Q: What does DFT-r2SCAN give for yttrium tin antimonide (Y₄Sn₂Sb) in I-42d?
A: The size of the Sb NMR quadrupolar coupling C_Q is 125 MHz and the frequency of the uppermost Sb NQR line is 37.5 MHz.

Task: estimate the DFT-r2SCAN result for BiGdSrRaO₆ in C2/c.
Answer: size of the Bi NMR quadrupolar coupling C_Q 46.5 MHz and frequency of the uppermost Bi NQR line 7.76 MHz